DFT results

We ran DFT-r2SCAN on AlPS₄ (aluminium thiophosphate) in #112 and found that its net magnetization is 0.00 μB per atom. We ran DFT-r2SCAN on KInS2 in R-3m and found that its net magnetization is 0.00 μB per atom. We ran DFT-r2SCAN on ZrFeIr₃Pt in #139 and found that its net magnetization is 0.00 μB per atom. When K2CdO2 in Ibam is calculated with DFT-r2SCAN, the net magnetization is 0.00 μB per atom.